According to MACE-MPA-0 (machine-learned potential), Fe4PtPd (F-43m) (+2% uniaxial strain along [001]) has an elastic strain energy of 2.772 meV atom⁻¹ and an applied uniaxial stress (σ > 0 for tension) of 3.355 GPa.
According to PET-OMAD-S (machine-learned potential), CrB-type ScSi (No. 63) (under biaxial strain of +2% in the (100) plane) has an elastic strain energy of 8.871 meV atom⁻¹ and a mean biaxial stress (tension positive) of 4.016 GPa.
At the PBEsol level, karrooite (MgTi2O5) (under biaxial strain of +0.8% in the (010) plane) shows an elastic strain energy of 1.148 meV atom⁻¹ and a mean biaxial stress (tension positive) of 2.265 GPa.
At the CHGNet 0.3.0+D3(BJ) (machine-learned potential) level, InGaSSe (R3m) (-1.6% biaxial strain in the (0001) plane) shows an elastic strain energy of 2.186 meV atom⁻¹ and a mean biaxial stress (tension positive) of -0.916 GPa.
At the PET-OMat-S (machine-learned potential) level, Ru6Cu2IrCo6 (No. 8) (uniaxial strain ε = -0.8% along [001]) (remark: not the ground state) shows an elastic strain energy of 0.879 meV atom⁻¹ and an applied uniaxial stress (σ > 0 for tension) of -2.792 GPa.
At the PET-OMAD-S (machine-learned potential) level, IrPdGe (No. 129) (under biaxial strain of +1% in the (100) plane) shows an elastic strain energy of 2.222 meV atom⁻¹ and a mean biaxial stress (tension positive) of 2.232 GPa.
At the GAM level, BiNiO3 (No. 161) (uniaxially strained by +2% along [0001], zero transverse strain) shows an elastic strain energy of 1.546 meV atom⁻¹ and an applied uniaxial stress (σ > 0 for tension) of 2.425 GPa.
According to SevenNet-0 (machine-learned potential), layered perovskite Sr2Nb2O7 (No. 36) (uniaxially strained by -3% along [100], zero transverse strain) has an elastic strain energy of 10.92 meV atom⁻¹ and an applied uniaxial stress (σ > 0 for tension) of -8.085 GPa.